We ran PET-MAD-S 1.6 (machine-learned potential) on Pt1 W1 Zr6 (space group I4/mmm, tetragonal) (-0.8% strain applied along the [110] axis) and found that its lowest Γ-point phonon frequency excluding acoustic modes (imaginary reported as negative) is 89.95 cm⁻¹. We ran HSE06+BSE on Br1 C2 N1 O1 (space group P-1, triclinic) (at 3 GPa) and found that its binding energy Eb of the lowest-energy direct exciton is 2.584 eV and its first bright exciton energy EX is 2.819 eV.